| crystal | space group | case | functional | remark | change in total supercell magnetisation on introducing a vacancy [μB] |
|---|---|---|---|---|---|
| NaLuTi2O6 | Pmn21, No. 31 | neutral missing O atom | r2SCAN | - | 1.53 |
| RbPtSi | Cmce, No. 64 | neutral missing Pt atom | r2SCAN | - | 0.00 |
| K2RuONBr5 | Pnma, No. 62 | neutral missing Ru atom | r2SCAN+rVV10 | - | 0.00 |
| TbRhSb | Pnma, No. 62 | neutral missing Sb atom | r2SCAN+rVV10 | 4f moments left out | 0.00 |
| AgCu2AsTe4 | I-42m | neutral Cu vacancy | r2SCAN+rVV10 | - | 0.00 |
| In5As3Se3 | Pmm2, No. 25 | neutral missing Se atom | r2SCAN+rVV10 | - | 0.00 |
| Fe3Pt7 | C2/m | neutral Fe vacancy | r2SCAN | - | -3.41 |
| BaAu2S2 | I41/amd, No. 141 | neutral missing S atom | r2SCAN | - | 0.00 |
| Ni2PtGa | P4/mmm, No. 123 | neutral missing Ni atom | r2SCAN | - | -0.55 |
| DyPt2In | P63/mmc, No. 194 | neutral missing In atom | r2SCAN | 4f moments left out | 0.00 |
| AgGaSnSe4 | I-4, No. 82 | neutral missing Se atom | r2SCAN+rVV10 | - | 0.00 |
| Ba4Hf3O10 | I4/mmm, No. 139 | neutral missing Hf atom | r2SCAN | - | 0.00 |
| CaV2O4 | P21/c | neutral V vacancy | r2SCAN+U | - | 1 |
| Ba2GeTe4 | P21/m, No. 11 | neutral missing Te atom | r2SCAN+rVV10 | - | 0.00 |
| Ba4SrSn5O15 | P4/mmm, No. 123 | neutral missing O atom | r2SCAN | - | 0.00 |
| Zr3SnO8 | P1, No. 1 | neutral missing O atom | r2SCAN | - | 0.00 |
| CrGeO4 | Cmmm, No. 65 | neutral missing Cr atom | r2SCAN+U | - | -6 |
| KBaAu2Sb2 | P-3m1, No. 164 | neutral missing Au atom | r2SCAN | - | 0.00 |
| Bi3NbO7 | C2221, No. 20 | neutral missing O atom | r2SCAN | - | 0.00 |
| Li2MgGeO4 | Pmn21, No. 31 | neutral missing Mg atom | r2SCAN | - | 2 |
| Cs3GeSe3 | C2/c, No. 15 | neutral missing Se atom | r2SCAN+rVV10 | - | 0.00 |
| Mg3NiO4 | Pm-3m, No. 221 | neutral missing O atom | r2SCAN+U | - | 0.00 |
| ZnSiF6 | R-3, No. 148 | neutral missing Si atom | r2SCAN+rVV10 | - | 2 |
| Ag3SbSe4 | I-42m, No. 121 | neutral missing Ag atom | r2SCAN+rVV10 | - | 0.00 |
| Ba3In4Bi4 | C2/m, No. 12 | neutral missing In atom | r2SCAN+rVV10 | - | 0.00 |
| HgIn4Te3 | P2/c, No. 13 | neutral missing In atom | r2SCAN+rVV10 | - | 0.00 |
| Cu2InGaTe4 | I-4 | neutral Te vacancy | HSE06 | - | 0.00 |
| Ba2ZnOsO6 | Fm-3m, No. 225 | neutral missing O atom | r2SCAN | - | 2 |
| alpha-MgAgSb | - | neutral missing Mg atom | r2SCAN+rVV10 | - | 0.00 |
| NaCaPt2Ge | C2, No. 5 | neutral missing Ca atom | r2SCAN | - | 0.00 |
| Ti4WC5 | I4/m, No. 87 | neutral missing C atom | r2SCAN | - | 0.00 |
| Sr2Ag2Sn | C2/c | neutral Sr vacancy | r2SCAN | - | 0.00 |